* cubic CaO(100) covered by cubic NiAl(110): r²SCAN+rVV10 shortest distance across 1.88 Å, interface dipole 2.57 eV
* SiC(100) (F-43m) covered by rock-salt LiF(100): r²SCAN+rVV10 shortest distance across 1.69 Å
* hexagonal GaN(10-10) covered by tetragonal WSi2(001): r²SCAN+rVV10 shortest distance across 1.82 Å, interface dipole 0.489 eV
* tetragonal BaTiO3(100) covered by fcc Au(110), lattice match 4: r²SCAN+rVV10 shortest distance across 2.29 Å, interface dipole 3.14 eV
* cubic NaCl(100) covered by orthorhombic Pd3Te2(010): r²SCAN+rVV10 shortest distance across 2.77 Å, interface dipole 1.17 eV
* trigonal MgI2(0001) covered by bcc V(111): r²SCAN+rVV10 shortest distance across 2.84 Å, interface dipole 0.761 eV
* zinc-blende AlSb(111)B covered by γ′-Cu3Al(100): r²SCAN+rVV10 shortest distance across 2.46 Å, interface dipole -0.217 eV
* cubic SrO(100) covered by C40 TaGe2(10-11): r²SCAN+rVV10 shortest distance across 2.06 Å, interface dipole 3.99 eV
* rhombohedral CuAlO2(01-12) covered by orthorhombic Mo2C(101): r²SCAN+rVV10 shortest distance across 1.90 Å, interface dipole -0.0632 eV
* cubic NaCl(100) covered by bcc Nb(110): r²SCAN+rVV10 shortest distance across 2.80 Å, interface dipole 2.07 eV
* fluorite CaF2(111) covered by hexagonal Tm(10-11): r²SCAN+rVV10 shortest distance across 2.23 Å, interface dipole 1.44 eV
* cubic SiC2N4(100) covered by cubic KBr(100): r²SCAN+rVV10 shortest distance across 2.34 Å, interface dipole -2.49 eV
* rock-salt MgO(100) covered by rock-salt NdSb(100): r²SCAN+rVV10 shortest distance across 2.48 Å, interface dipole 0.906 eV
* orthorhombic SrHfO3(010) covered by fcc Pt(100): r²SCAN+rVV10 shortest distance across 2.08 Å, interface dipole 1.47 eV
* orthorhombic AlGaN2(100) [wurtzite (11-20)] covered by CsCl-type TbZn(110): r²SCAN+rVV10 shortest distance across 2.17 Å, interface dipole -0.850 eV
* rhombohedral Al2O3(0001) covered by fcc Au(100), lattice match 4: r²SCAN+rVV10 shortest distance across 2.59 Å, interface dipole -0.184 eV
* trirutile ZnSb2O6(100) covered by cubic TaC(100): r²SCAN+rVV10 shortest distance across 2.00 Å, interface dipole -2.50 eV
* β-ZrMo2O8(001) covered by tetragonal TiAl3(001): r²SCAN+rVV10 shortest distance across 1.76 Å, interface dipole -0.848 eV
* hexagonal GaN(10-10) covered by C49 ZrSi2(010): r²SCAN+rVV10 shortest distance across 1.82 Å, interface dipole 1.37 eV
* orthorhombic CaB2O4(001) covered by fcc Ag(110): r²SCAN+rVV10 shortest distance across 2.45 Å, interface dipole 1.07 eV
* P63/mmc Co(0001) on Fd-3m C(111), fit 2: r²SCAN+rVV10 shortest distance across 2.03 Å
* Pm-3m LaZn(110) on P63mc GaN(11-20): r²SCAN+rVV10 shortest distance across 2.09 Å, interface dipole -1.24 eV
* Pm-3n V3Sn(110) on Pm-3m BaSnO3(110): r²SCAN+rVV10 shortest distance across 1.87 Å, interface dipole -0.0788 eV
* I4/mcm TiSb2(101) on I41/amd ScVO4(101): r²SCAN+rVV10 shortest distance across 1.98 Å, interface dipole 0.622 eV
* orthorhombic SrBi2Ta2O9(100) covered by cubic CaS(100): r²SCAN+rVV10 shortest distance across 2.27 Å, interface dipole -1.73 eV
* zinc-blende ZnTe(110) covered by fcc Au(111): r²SCAN+rVV10 shortest distance across 2.60 Å, interface dipole 0.742 eV
* fluorite CaF2(111) covered by bcc Mo(111): r²SCAN+rVV10 shortest distance across 2.29 Å, interface dipole 1.12 eV
* P63/mmc Ti(10-11) on I-42d MgGeAs2(110): r²SCAN+rVV10 shortest distance across 2.45 Å, interface dipole 0.103 eV
* cubic GaAs(110) covered by cubic Laves phase PrPt2(110): r²SCAN+rVV10 shortest distance across 2.41 Å, interface dipole -0.539 eV
* orthorhombic Si2CN4(100) covered by fcc Co(110): r²SCAN+rVV10 shortest distance across 1.95 Å, interface dipole -0.174 eV
* orthorhombic Sb2Se3(100) covered by bcc Mo(111): r²SCAN+rVV10 shortest distance across 2.45 Å, interface dipole -0.953 eV
* Pca21 ZrO2(210) on Cmc21 Si2N2O(100), fit 3: r²SCAN+rVV10 shortest distance across 1.68 Å